DFT results

DFT-r2SCAN gives Mn substituting for Al at the coincidence interface of Al3Sc(111) with O-terminated α-quartz SiO2(0001) (substituting for Al 3.0 Å from the interface plane, one solute atom per 0.87 nm², matched at 3:4 surface cells, rotated by 30°, SiO2 strained by 1.7% and 1.7%) (remark: not checked against measurements; an idealized interface, with no sites tried inside the SiO2; the partner has distorted; a lower structure may exist) a solute segregation energy, referenced to a substitutional site in bulk Al₃Sc (negative values favour segregation) of 0.07 eV. RPBE gives Al substituting for Sc at the asymmetric 35.4° grain boundary (1 -4 1)/(-11 -4 5) (Σ27) in L12 Al3Sc (lowest arrangement found, 1.88 antisite atoms per nm²) (remark: not checked against measurements) a mean segregation energy E_seg per antisite atom referenced to a substitutional site in bulk Al₃Sc (negative = favorable) of -1.24 eV. r²SCAN+rVV10 predicts that Cl substituting for Sc at the coincidence interface of Al3Sc(111) with two sheets of graphene (substituting on the most compressed Sc site, one solute atom per 0.87 nm², matched at 3:16 surface cells, rotated by 30°, graphene strained by 1.8% and 1.8%) (remark: not checked against measurements; an idealized interface, with no sites tried inside the graphene; the solute relaxes over 1 Å off that site) has a solute segregation energy, referenced to a substitutional site in bulk Al₃Sc (negative values favour segregation) of -0.68 eV. RPBE predicts that Cu substituting for Al at the Al₃Sc(111)/N-terminated TiN(111) coincidence interface (areal solute density 1/0.87 nm⁻², commensurate 1:4 surface cells, θ = 0°, ε(TiN) = -3.4%, -3.4%) (remark: not checked against measurements; an idealized interface, with no sites tried inside the TiN) has an impurity segregation energy at the most favourable site with respect to a substitutional lattice site in bulk Al₃Sc (negative = exothermic) of 0.09 eV. DFT-r2SCAN gives phosphorus substituted for aluminum at the coincidence-site-lattice (CSL) interface of Al₃Sc(111) and Ru(0001) (occupying the Al lattice site 1.0 Å from the boundary plane, 0.87 nm² of interface per impurity atom, 3:13 surface cell coincidence, in-plane misorientation 16.1°, Ru slab strained by 2.7% and 2.7%) (remark: not checked against measurements; an idealized interface, with no sites tried inside the Ru) a solute segregation energy, referenced to a substitutional site in bulk Al₃Sc (negative values favour segregation) of -0.88 eV.